DFT results

- HfTiB4 (space group P6/mmm): PET-OMAD-S (machine-learned potential) volume per atom 9.1 Å^3/atom
- BaZrCo2 (space group P4/mmm): DFT (r2SCAN) net magnetic moment μ 0.44 μ_B/atom
- Rh2Sn3Pb (space group Fmm2), under an applied pressure of 12 GPa: DFT-PBEsol volume per atom 18.4 Å^3/atom
- HgZn2Sn2Te5 (space group Imm2): DFT (LDA) volume per atom 26.3 Å^3/atom